DFT results

compound; symmetry; system; measured; theory; remark; result
RhSe2O8; C2/m; -; -; rev-vdW-DF2; -; mean separation ⟨d⟩ between selenium and its 4 closest neighbors 1.715 Å
Sn2HgBi2; P-1; -; -; SCAN+rVV10; -; DOS near E_F (about ±0.2 eV) 0.451 states/eV per atom
(10-10) Ti3Mo3Al2 surface; R32; 6.1 Å thick; -; HISS; -; DOS near E_F (about ±0.2 eV) 0.568 states/eV per atom
KTaO3; Pm-3m; Ga substituting for Ta, 1 in 8; KTaO3 (Pm-3m): band gap = 3.5 eV (n-type); WC; doubtful: the moment doesn't fit the electron count, so bands are partly filled on this k-mesh; "calculated largest eigenvalue gap in the neighborhood of the Fermi level 1.999 eV; calculated gap between the highest occupied and lowest unoccupied levels 0.000 eV"
Mo4ReS8Se2; Cm; atomically thin sheet, 2-layer slab; -; rVV10; doubtful: the average over energy may be far from the value at the Fermi level itself, and can even change the other way; DOS near E_F (about ±0.2 eV) 0.552 states/eV per atom
TaGe2; P3212; neutral Ge vacancy, 27-atom cell, Ge-rich; -; MACE-MPA-0 (machine-learned potential); -; energy of formation 1.13 eV
HfZrTiS3Se3; Cm; -; -; r2SCAN+D3(BJ); -; "m_h* (harmonic average over directions) 0.270 m_e; alloy formation enthalpy from the Cm parent compounds HfZr2S3Se3 and HfTi2S3Se3 7.963 meV atom⁻¹"
(110) TaV4Mo5 surface; P4/mmm; 8.7 Å thick; -; HSE06; -; workfunction 4.67 eV
In2Al5P4As3; R3m; neutral In vacancy (site 2 of 2), 42 atoms per supercell; -; HSE06; doubtful; "total spin moment m_s of the cell 0.500 μ_B; max. atomic spin moment m_s 0.456 μ_B"
YScSb2; -; (001) slab, ≈8-Å-thick layer, film plane {110} in the underlying cubic frame, outermost Sb exchanged for P; -; rMS-RPBEl; -; ionisation energy 3.47 eV
(100) BaGaAlTe4 surface; P4/nbm; 12.6 Å thick; -; HSE06; -; "average nearest-neighbor distance 2.763 Å; slab thickness d between the centres of the outermost atoms 11.52 Å; minimum interatomic distance 2.621 Å"
Pb6Se5; C2/m; -; -; r2SCAN; -; DOS near E_F (about ±0.4 eV) 0.167 states/eV per atom